amorphous 3:2:1 indium-gallium-zinc oxide, Ga atom (bonded to 4 O; 3.34 Å from the defect) at interstitial H (charge +1; as a hydroxyl; nearest metals In at 2.5 Å, In at 2.5 Å, In at 2.6 Å, In at 3.1 Å and Ga at 3.3 Å) | DFT-r2SCAN (remark: not checked against measurements; a learned potential made the glass; without the cell's charged background, about 0.2 eV higher per unit of positive charge; with the core hole its sign may differ) | initial-state chemical shift of the Ga 1s binding energy from its mean in the defect-free film: -0.23 eV | ΔEB(Ga 1s, initial state) with respect to the same site in the defect-free cell: 0.02 eV
non-crystalline In-Ga oxide of metal composition In:Ga = 2:1, Ga atom (bonded to 5 O; 3.38 Å from the defect) at interstitial H (charge -1; as a hydroxyl; nearest metals In at 2.1 Å, In at 2.4 Å, In at 2.4 Å, In at 2.7 Å and In at 2.8 Å) | DFT-r2SCAN (remark: not checked against measurements; a learned potential made the glass; the structure isn't a minimum in HSE06; it may ionize in a larger cell; metals trap two of the electrons, and in HSE06 such forms are almost never as stable as charge +1; without the cell's charged background, about 0.2 eV higher per unit of positive charge; with the core hole its sign may differ) | initial-state chemical shift of the Ga 1s binding energy from its mean in the defect-free film: 0.13 eV | ΔEB(Ga 1s, initial state) with respect to the same site in the defect-free cell: 0.09 eV
non-crystalline Ga-Zn oxide of metal composition Ga:Zn = 5:1, Ga atom (bonded to 4 O; to 5 O without the defect; 3.99 Å from the defect) at an O vacancy (charge +2; the missing O was bonded to 2 Ga and 1 Zn; nearest metals Ga at 1.6 Å, Ga at 2.4 Å, Zn at 2.8 Å, Ga at 3.4 Å and Ga at 3.6 Å) | DFT-r2SCAN (remark: not checked against measurements; a learned potential made the glass; without the cell's charged background, about 0.2 eV higher per unit of positive charge; with the core hole its sign may differ) | initial-state chemical shift of the Ga 1s binding energy from its mean in the defect-free film: 0.22 eV | ΔEB(Ga 1s, initial state) with respect to the same site in the defect-free cell: 0.63 eV
amorphous 1:4:1 indium-gallium-zinc oxide, Ga atom (neighbours O at 1.82, 1.87 and 1.94 Å; H at 1.57 Å; nearest metal Ga at 3.14 Å; 1.57 Å from the defect) at an O vacancy holding two H (charge +2; as one H on metal and a hydroxyl; the missing O was bonded to 2 Ga and 1 Zn; nearest metals Ga at 1.9 Å, Ga at 2.2 Å, Zn at 2.6 Å, Ga at 3.0 Å and Ga at 3.6 Å) | DFT-r2SCAN (remark: not checked against measurements; a learned potential made the glass; without the cell's charged background, about 0.2 eV higher per unit of positive charge; with the core hole its sign may differ) | initial-state chemical shift of the Ga 1s binding energy from its mean in the defect-free film: 0.56 eV | ΔEB(Ga 1s, initial state) with respect to the same site in the defect-free cell: 0.54 eV
non-crystalline Ga-Zn oxide of metal composition Ga:Zn = 1:1, Ga atom (bonded to 4 O; 3.02 Å from the defect) at interstitial H (charge +1; as a hydroxyl; nearest metals Ga at 2.4 Å, Zn at 2.4 Å, Ga at 3.0 Å, Zn at 3.1 Å and Zn at 3.5 Å) | DFT-r2SCAN (remark: not checked against measurements; a learned potential made the glass; without the cell's charged background, about 0.2 eV higher per unit of positive charge; with the core hole its sign may differ) | initial-state chemical shift of the Ga 1s binding energy from its mean in the defect-free film: 0.10 eV | ΔEB(Ga 1s, initial state) with respect to the same site in the defect-free cell: 0.06 eV
am-Ga2O3, Ga atom (bonded to 6 O; 3.83 Å from the defect) at an O vacancy (charge 0; the missing O was bonded to 3 Ga; nearest metals Ga at 1.4 Å, Ga at 1.5 Å, Ga at 2.8 Å, Ga at 3.2 Å and Ga at 3.3 Å) | DFT-r2SCAN (remark: not checked against measurements; a learned potential made the glass; with the core hole its sign may differ) | initial-state chemical shift of the Ga 1s binding energy from its mean in the defect-free film: -0.06 eV | ΔEB(Ga 1s, initial state) with respect to the same site in the defect-free cell: -0.16 eV
amorphous In-Ga-Zn oxide (In:Ga:Zn = 2:1:1), Ga atom (bonded to 4 O; 3.63 Å from the defect) at an O vacancy with one H 2.6 Å away (charge -1; as H on metal; the missing O was bonded to 1 In, 1 Ga and 2 Zn; the metals nearest to the vacant site are Ga at 1.6 Å, In at 1.7 Å, Zn at 2.2 Å, Zn at 2.3 Å and Zn at 3.6 Å) | DFT-r2SCAN (remark: not checked against measurements; a learned potential made the glass; metals trap two of the electrons, and in HSE06 such forms are almost never as stable as charge +1; without the cell's charged background, about 0.2 eV higher per unit of positive charge; with the core hole its sign may differ) | initial-state chemical shift of the Ga 1s binding energy from its mean in the defect-free film: -0.17 eV | ΔEB(Ga 1s, initial state) with respect to the same site in the defect-free cell: -0.07 eV
non-crystalline Ga-Zn oxide of metal composition Ga:Zn = 1:2, Ga atom (bonded to 4 O; 2.80 Å from the defect) at interstitial H (charge -1; as a hydroxyl; nearest metals Ga at 2.4 Å, Ga at 2.5 Å, Zn at 2.8 Å, Ga at 2.8 Å and Zn at 3.3 Å) | DFT-r2SCAN (remark: not checked against measurements; a learned potential made the glass; it may ionize in a larger cell; metals trap two of the electrons, and in HSE06 such forms are almost never as stable as charge +1; includes a lasting rearrangement of the glass; without the cell's charged background, about 0.2 eV higher per unit of positive charge; with the core hole its sign may differ) | initial-state chemical shift of the Ga 1s binding energy from its mean in the defect-free film: -0.11 eV | ΔEB(Ga 1s, initial state) with respect to the same site in the defect-free cell: 0.16 eV
non-crystalline In-Ga oxide of metal composition In:Ga = 1:5, Ga atom (bonded to 4 O and 1 H; to 5 O without the defect; 1.78 Å from the defect) at an O vacancy holding one H (charge +1; as H on metal; the missing O was bonded to 3 Ga; nearest metals Ga at 1.7 Å, Ga at 2.1 Å, Ga at 2.2 Å, Ga at 3.4 Å and Ga at 3.6 Å) | DFT-r2SCAN (remark: not checked against measurements; a learned potential made the glass; the structure isn't a minimum in HSE06; without the cell's charged background, about 0.2 eV higher per unit of positive charge; with the core hole its sign may differ) | initial-state chemical shift of the Ga 1s binding energy from its mean in the defect-free film: 0.65 eV | ΔEB(Ga 1s, initial state) with respect to the same site in the defect-free cell: 0.62 eV
a-InGaZnO4 obtained at a quenching rate of 270 K ps⁻¹, Ga atom (bonded to 4 O; 3.14 Å from the defect) at an O vacancy (charge +2; the missing O was bonded to 1 In and 2 Ga; nearest metals Ga at 2.0 Å, In at 2.1 Å, In at 2.8 Å, Ga at 3.0 Å and Ga at 3.1 Å) | DFT-r2SCAN (remark: not checked against measurements; a learned potential made the glass; without the cell's charged background, about 0.2 eV higher per unit of positive charge; with the core hole its sign may differ) | initial-state chemical shift of the Ga 1s binding energy from its mean in the defect-free film: 0.41 eV | ΔEB(Ga 1s, initial state) with respect to the same site in the defect-free cell: 0.11 eV
non-crystalline In-Ga oxide of metal composition In:Ga = 1:2, Ga atom (bonded to 5 O; to 4 O without the defect; 2.44 Å from the defect) at an O vacancy holding two H (charge +2; as one H on metal and a hydroxyl; the missing O was bonded to 1 In and 2 Ga; nearest metals Ga at 1.9 Å, In at 2.2 Å, Ga at 2.5 Å, Ga at 2.8 Å and Ga at 3.6 Å) | DFT-r2SCAN (remark: not checked against measurements; a learned potential made the glass; without the cell's charged background, about 0.2 eV higher per unit of positive charge; with the core hole its sign may differ) | initial-state chemical shift of the Ga 1s binding energy from its mean in the defect-free film: -0.12 eV | ΔEB(Ga 1s, initial state) with respect to the same site in the defect-free cell: 0.14 eV
amorphous 1:1:4 indium-gallium-zinc oxide, Ga atom (bonded to 4 O; 3.85 Å from the defect) at an O vacancy with one H 4.2 Å away (charge -1; as H on metal; the missing O was bonded to 4 Zn; the metals nearest to the vacant site are Zn at 1.5 Å, Zn at 1.7 Å, In at 2.1 Å, Zn at 2.7 Å and Zn at 3.3 Å) | DFT-r2SCAN (remark: not checked against measurements; a learned potential made the glass; it may ionize in a larger cell; metals trap two of the electrons, and in HSE06 such forms are almost never as stable as charge +1; without the cell's charged background, about 0.2 eV higher per unit of positive charge; with the core hole its sign may differ) | initial-state chemical shift of the Ga 1s binding energy from its mean in the defect-free film: 0.12 eV | ΔEB(Ga 1s, initial state) with respect to the same site in the defect-free cell: 0.05 eV
amorphous Ga-Zn oxide (Ga:Zn = 2:1), Ga atom (with a share of the trapped electrons; neighbours O at 1.88, 1.92 and 2.06 Å; nearest metal Zn at 2.41 Å; 2.23 Å from the defect) at an O vacancy (charge 0; the missing O was bonded to 2 Ga and 2 Zn; nearest metals Zn at 2.1 Å, Ga at 2.2 Å, Ga at 2.2 Å, Zn at 2.3 Å and Ga at 3.5 Å) | DFT-r2SCAN (remark: not checked against measurements; a learned potential made the glass; with the core hole its sign may differ) | initial-state chemical shift of the Ga 1s binding energy from its mean in the defect-free film: -0.29 eV | ΔEB(Ga 1s, initial state) with respect to the same site in the defect-free cell: -0.41 eV
amorphous 1:2:1 indium-gallium-zinc oxide, Ga atom (bonded to 5 O; to 6 O without the defect; 2.77 Å from the defect) at interstitial H (charge +1; as a hydroxyl; nearest metals Ga at 2.4 Å, Ga at 2.8 Å, Ga at 2.8 Å, Zn at 2.8 Å and Ga at 2.9 Å) | DFT-r2SCAN (remark: not checked against measurements; a learned potential made the glass; includes a lasting rearrangement of the glass; without the cell's charged background, about 0.2 eV higher per unit of positive charge; with the core hole its sign may differ) | initial-state chemical shift of the Ga 1s binding energy from its mean in the defect-free film: -0.04 eV | ΔEB(Ga 1s, initial state) with respect to the same site in the defect-free cell: 0.15 eV
non-crystalline In-Ga oxide of metal composition In:Ga = 1:1, Ga atom (bonded to 5 O; 3.02 Å from the defect) at an O vacancy (charge +2; the missing O was bonded to 2 In and 1 Ga; nearest metals In at 2.1 Å, In at 2.7 Å, Ga at 3.0 Å, Ga at 3.0 Å and Ga at 3.2 Å) | DFT-r2SCAN (remark: not checked against measurements; a learned potential made the glass; includes a lasting rearrangement of the glass; without the cell's charged background, about 0.2 eV higher per unit of positive charge; with the core hole its sign may differ) | initial-state chemical shift of the Ga 1s binding energy from its mean in the defect-free film: -0.12 eV | ΔEB(Ga 1s, initial state) with respect to the same site in the defect-free cell: -0.01 eV
amorphous 2:3:1 indium-gallium-zinc oxide, Ga atom (bonded to 4 O; 3.51 Å from the defect) at an O vacancy holding two H (charge +2; as one H on metal and a hydroxyl; the missing O was bonded to 2 In and 2 Ga; nearest metals Ga at 1.9 Å, Ga at 2.4 Å, In at 2.5 Å, In at 3.0 Å and In at 3.4 Å) | DFT-r2SCAN (remark: not checked against measurements; a learned potential made the glass; without the cell's charged background, about 0.2 eV higher per unit of positive charge; with the core hole its sign may differ) | initial-state chemical shift of the Ga 1s binding energy from its mean in the defect-free film: 0.20 eV | ΔEB(Ga 1s, initial state) with respect to the same site in the defect-free cell: -0.05 eV
amorphous 1:3:2 indium-gallium-zinc oxide, Ga atom (bonded to 4 O; 2.83 Å from the defect) at an O vacancy (charge 0; the missing O was bonded to 1 In and 2 Ga; nearest metals Ga at 1.8 Å, In at 1.8 Å, Ga at 2.8 Å, Ga at 3.3 Å and Zn at 3.3 Å) | DFT-r2SCAN (remark: not checked against measurements; a learned potential made the glass; with the core hole its sign may differ) | initial-state chemical shift of the Ga 1s binding energy from its mean in the defect-free film: 0.20 eV | ΔEB(Ga 1s, initial state) with respect to the same site in the defect-free cell: -0.27 eV